Calculations on Ga substituting for Ge in BaAl2Ge2 (I4/mmm) (1 in 10) with AM05 (remark: doubtful: it includes the strain energy of another functional's geometry) yield a substitution energy E_sub of 0.24 eV.

With LDA, we obtain for fluorine on the chlorine site (F_Cl) in Cs2NbClI5 (I4mm, #107) (1 in 4) (remark: doubtful: it includes the strain energy of another functional's geometry) a substitution energy E_sub of -1.67 eV.

Calculations on B substituting for C (site 2 of 3) in NbSi4C5 (I-4m2) (1 in 25) with vdW-DF2 (remark: doubtful: it includes the strain energy of another functional's geometry) yield a substitution energy E_sub of 0.97 eV.

Calculations on tellurium on the selenium site (Te_Se) (next to 2 Sc and 4 Y) in yttrium scandium selenide YScSe2 (P4/mmm, #123) (1 in 16) with HSE06 yield a substitution energy E_sub of 1.24 eV.

Calculations on P substituting for N in HfMoN (P3m1) (1 in 9) with PBEsol yield a substitution energy E_sub of 1.39 eV.

Calculations on germanium on the aluminum site (Ge_Al) in In3AlAsSb3 (Pmm2, #25) (1 in 4) with MS0 (remark: doubtful: it includes the strain energy of another functional's geometry) yield a substitution energy E_sub of 1.30 eV.

With r²SCAN, we obtain for silver on the zinc site (Ag_Zn) in sphalerite (zinc monosulfide) (1 in 27) a substitution energy E_sub of 2.69 eV.

With AM05, we obtain for gallium on the aluminum site (Ga_Al) (site 1 of 4) in SrLa3Al8 intermetallic (P3m1, #156) (1 in 24) (remark: doubtful: it includes the strain energy of another functional's geometry) a substitution energy E_sub of -0.23 eV.